{"formula": "cobalt monoboride", "sg": "#62", "case": "(001) biaxial strain, ε = -0.8%", "xc": "LDA", "remark": "doubtful", "mean density of states in a window of roughly ±0.2 eV centred on EF [states/eV per atom]": 0.144}
{"formula": "SnSiTe", "sg": "#129", "case": "(001) biaxial strain, ε = +1.6%", "xc": "rVV10", "average volume per atom [Å3/atom]": 27}